DFT results

crystal & case & method & remark & N 1s XPS binding energy referred to the vacuum level of the surface before adsorption and calibrated to a single measured peak [eV] & nitrogen 1s core-electron binding energy shift (ΔCEBE) from the same level in the substrate [eV] & initial-state contribution to the substrate-referenced nitrogen 1s binding-energy shift [eV] & N 1s core-level shift from the substrate line (final-state part only) [eV] \\
\hline
AlN(10-10) surface with every topmost Al capped by one NH₂ and every topmost N by one H & N atom (in C6H18HfN3; bonded to 2 C and Hf; one of 3 alike) of the adsorbed product of the step N-H* + Hf(NMe2)4 → N-Hf(NMe2)3* + HNMe2, coverage 1.08 × 10¹⁴ cm⁻² & r²SCAN ΔSCF on r²SCAN+rVV10 geometries & its lab check passed, but had no case like this; the product may have lower forms & 401.40 & 0.53 & 0.03 & 0.50 \\
clean β-Si₃N₄(0001) slab & surface N atom (bonded to 2 Si, and to Si of the adsorbate; 0.1 Å below the adsorbate-free surface's top heavy atom) beside reacted SiMe3(NMe2) (split into C4H11NSi (on N and Si), H (on N) and CH3 (on Si)), coverage 0.67 × 10¹⁴ cm⁻² & r²SCAN ΔSCF on r²SCAN+rVV10 geometries & its lab check passed, but had no case like this; the surface is metastable, as it has a lower form; other products may be lower & 403.45 & 0.81 & 0.94 & -0.13 \\